We ran r²SCAN shifted to the HSE06 gap on trigonal Sr3MgNb2O9 in P-3m1 and found that its n(0) is 2.04, its optical dielectric constant is 4.18, its index of refraction n for 589 nm light is 2.09, its birefringence Δn at long wavelengths is 0.024, its birefringence at 589 nm is 0.027 and its reciprocal dispersive power is 29. We ran r²SCAN shifted to the HSE06 gap on ZnSe2O5 in Pbcn and found that its n(0) is 1.98, its optical dielectric constant is 3.92, its index of refraction n for 589 nm light is 2.03, its birefringence Δn at long wavelengths is 0.085, its birefringence at 589 nm is 0.087 and its reciprocal dispersive power is 28. We ran r²SCAN+rVV10 shifted to the HSE06 gap on HgCdTe2 in Pnma and found that its n(0) is 2.77, its optical dielectric constant is 7.69, its index of refraction n for 589 nm light is 3.31, its birefringence Δn at long wavelengths is 0.370, its birefringence at 589 nm is 0.474 and its threshold energy for direct absorption of 1 per micrometer is 1.24 eV. We ran r²SCAN+rVV10 shifted to the HSE06 gap on K2NiVS4 in Fddd and found that its n(0) is 2.40, its optical dielectric constant is 5.74, its index of refraction n for 589 nm light is 2.30, its birefringence Δn at long wavelengths is 0.382, its birefringence at 589 nm is 1.508 and its threshold energy for direct absorption of 1 per micrometer is 2.03 eV. We ran r²SCAN+rVV10 shifted to the HSE06 gap on triclinic C16H12BrN3S in P-1 and found that its n(0) is 2.16, its optical dielectric constant is 4.68, its index of refraction n for 589 nm light is 1.96, its birefringence Δn at long wavelengths is 1.151, its birefringence at 589 nm is 1.108 and its threshold energy for direct absorption of 1 per micrometer is 1.70 eV. When Ca2SnO4 in Pbam is calculated with r²SCAN shifted to the HSE06 gap, the n(0) is 1.87, the optical dielectric constant is 3.48, the index of refraction n for 589 nm light is 1.90, the birefringence Δn at long wavelengths is 0.034, the birefringence at 589 nm is 0.035 and the reciprocal dispersive power is 41. When triclinic FrCoF6 in P-1 is calculated with r²SCAN+U shifted to the HSE06 gap, the n(0) is 1.80, the optical dielectric constant is 3.23, the index of refraction n for 589 nm light is 1.89, the birefringence Δn at long wavelengths is 0.020, the birefringence at 589 nm is 0.030 and the reciprocal dispersive power is 9.6. We ran r²SCAN shifted to the HSE06 gap on tetragonal Li3CuO3 in P42/mnm and found that its n(0) is 2.10, its optical dielectric constant is 4.40, its index of refraction n for 589 nm light is 2.26, its birefringence Δn at long wavelengths is 0.591, its birefringence at 589 nm is 0.762 and its reciprocal dispersive power is 7.5. When monoclinic C8H5ClN2O in P21/c is calculated with r²SCAN+rVV10 shifted to the HSE06 gap, the n(0) is 1.95, the optical dielectric constant is 3.80, the index of refraction n for 589 nm light is 2.07, the birefringence Δn at long wavelengths is 0.247, the birefringence at 589 nm is 0.311 and the reciprocal dispersive power is 9.3. When orthorhombic RbCaAlTe3 in Cmcm is calculated with r²SCAN+rVV10 shifted to the HSE06 gap, the n(0) is 2.33, the optical dielectric constant is 5.42, the index of refraction n for 589 nm light is 2.50, the birefringence Δn at long wavelengths is 0.076, the birefringence at 589 nm is 0.088 and the threshold energy for direct absorption of 1 per micrometer is 2.52 eV. When orthorhombic LiNb3Cl8 in Cmce is calculated with r²SCAN shifted to the HSE06 gap, the n(0) is 2.53, the optical dielectric constant is 6.42, the index of refraction n for 589 nm light is 1.99, the birefringence Δn at long wavelengths is 0.012, the birefringence at 589 nm is 0.064 and the threshold energy for direct absorption of 1 per micrometer is 1.37 eV. When monoclinic Mg2ZrTiN4 in P2/m is calculated with r²SCAN shifted to the HSE06 gap, the n(0) is 2.87, the optical dielectric constant is 8.21, the index of refraction n for 589 nm light is 3.21, the birefringence Δn at long wavelengths is 0.318, the birefringence at 589 nm is 0.453 and the threshold energy for direct absorption of 1 per micrometer is 2.63 eV. When monoclinic SrCa2CdBr8 in P2/m is calculated with r²SCAN+rVV10 shifted to the HSE06 gap, the n(0) is 1.82, the optical dielectric constant is 3.30, the index of refraction n for 589 nm light is 1.85, the birefringence Δn at long wavelengths is 0.021, the birefringence at 589 nm is 0.021 and the reciprocal dispersive power is 30. We ran r²SCAN+U+rVV10 shifted to the HSE06 gap on PuTiCl6 in C2/m and found that its n(0) is 1.89, its optical dielectric constant is 3.56, its index of refraction n for 589 nm light is 1.95, its birefringence Δn at long wavelengths is 0.136, its birefringence at 589 nm is 0.179 and its threshold energy for direct absorption of 1 per micrometer is 2.68 eV. We ran r²SCAN+rVV10 shifted to the HSE06 gap on trigonal RbNaReBr6 in P-31c and found that its n(0) is 1.85, its optical dielectric constant is 3.42, its index of refraction n for 589 nm light is 1.92, its birefringence Δn at long wavelengths is 0.006, its birefringence at 589 nm is 0.012 and its reciprocal dispersive power is 14. We ran r²SCAN+rVV10 shifted to the HSE06 gap on monoclinic SrSn2Cl6·5H2O in C2/c and found that its n(0) is 1.84, its optical dielectric constant is 3.40, its index of refraction n for 589 nm light is 1.89, its birefringence Δn at long wavelengths is 0.037, its birefringence at 589 nm is 0.041 and its reciprocal dispersive power is 24.